Computed values

2H-phase WSe$_2$ (P63/mmc) with 6.25% substitution of F for Se (dopant density 2.0×10²¹ cm⁻³) (bulk vdW solid, neutral dopant array, undoped-host lattice parameters from r2SCAN+rVV10, site point group m, SOC off) was studied in TASK on r2SCAN+rVV10 geometries (remark: not checked against measurements; another form is close in energy, and other methods may prefer it), where its shift on doping of the fourth-lowest level into which the conduction band edge splits (majority spin) equals 0.217 eV and its spectral weight of the fourth-lowest level into which the conduction band edge splits (majority spin) equals 19 %. the CH$_4$* → CH$_3$* + H* step on CoSi$_2$(111) with Si termination and 5.4 CH$_3$ per nm² preadsorbed (supercell area of 1.12 nm²) was studied in optB88-vdW//rev-vdW-DF2 (remark: the same calculation in rev-vdW-DF2 missed its lab check on clean surfaces' barriers; the surface itself rearranges), where its activation barrier relative to the adsorbed reactant equals 1.49 eV, its saddle-point energy with respect to the gaseous reactant equals 1.28 eV and its difference in gas-referenced transition-state energy between the covered and clean surfaces (covered − clean) equals 0.04 eV. the oxidative attack of the ClO⁻ ion in water on the Si–Si bond of SiH$_2$-Si at a (100)-type edge of the hydrogen-terminated Si10 cage model of silicon (3 additional explicit water molecules, 1 M etchant, stepwise oxidation) was studied in ωB97M-V/SMD//B3LYP-D4 (remark: this method missed its lab check; only the oxidant's O transfer was searched, and its Cl transfer may be much faster), where its ΔG‡ component at 25 °C from the electronic energy in vacuum equals -79.2 kJ mol⁻¹, its continuum solvation contribution to ΔG‡ at 25 °C equals 75.5 kJ mol⁻¹, its vibrational zero-point term in the activation Gibbs energy at T = 25 °C equals 7.9 kJ mol⁻¹, its ΔH$_{therm}$ contribution to ΔG‡(25 °C) equals -0.1 kJ mol⁻¹ and its -TΔS term in the Gibbs free energy barrier at 25 °C equals 57.0 kJ mol⁻¹. Within r2SCAN ΔSCF on r2SCAN+rVV10 geometries, an O atom (in C2H6GaO3; bonded to 2 O) of the adsorbed product of the step O-GaMe2* + O3 → O-GaMe(OOOMe)* (earlier: GaMe3 binds at O-H and loses Me as CH4) on α-cristobalite SiO$_2$(101) surface with 4.9 single silanol groups per nm² (adsorption density 0.61 nm⁻²) (remark: its lab check passed, but had no case like this; the product may have lower forms) is found to have a ΔBE_initial(O 1s) vs. substrate peak of 2.49 eV.